Computed values

When the reaction SiH3* + H* → SiH4(g) (recombinative desorption) at two neighbouring top atoms (In-SiH3 and In-H) on H/InN(0001), with the reaction site excluded from the H coverage (H-covered to 0.75 monolayer, 1.30 nm² periodic surface cell) is calculated with r2SCAN+rVV10 (remark: its electronic state is in doubt), the q_Bader of the reacting H atom at the TS is -0.57 e and the q_Bader of the reacting Si atom at the TS is 2.24 e. When the reaction O-H* + O-Ga(OH)2* → (O)2Ga(OH)* + H2O (condensation; following O-H* + GaMe3 → O-GaMe2* + CH4 and then O-GaMe2* + H2O → O-GaMe(OH)* + CH4 and then O-GaMe(OH)* + H2O → O-Ga(OH)2* + CH4; the grafted Ga is bonded to one O and one OH of the surface) on hydroxylated m-HfO2(-111) (2.3 terminal OH nm⁻², 2.3 bridging OH nm⁻²) (surface cell area 1.31 nm²) is calculated with r2SCAN+rVV10, the q_Bader of the reacting H atom at the TS is 0.62 e and the q_Bader of the reacting Ga atom at the TS is 1.93 e. When the reaction O-H* + AlMe2(OiPr) → O-AlMe(OiPr)* + CH4 (first ligand exchange) on hydroxylated monoclinic ZrO2(-111), with 2.3 terminal OH, 2.3 bridging OH and 2.3 H2O per nm² (1.33 nm² cell) is calculated with r2SCAN+rVV10, the q_Bader of the reacting H atom at the TS is 0.49 e, the q_Bader of the reacting Al atom at the TS is 2.51 e and the q_Bader of the reacting C atom at the TS is -0.61 e.